Crystal, Space group, Theory, Remark, Result, measured
4H-SiC, P63mc, r2SCAN+rVV10, doubtful: it includes the strain energy of another functional's geometry, formation energy -0.4 eV per atom, formation enthalpy -66.6 kJ/mol (4H)
Sc3Ga2N5, "C2/m, no. 12", PBEsol, -, hole mass (harmonic mean over directions) 0.446 m_e; shear modulus (Hill average) 131.1 GPa; Young's modulus (Hill average) 325.9 GPa; Poisson's ratio (Hill average) 0.243; longitudinal speed of sound in a polycrystal 8.440 km/s, -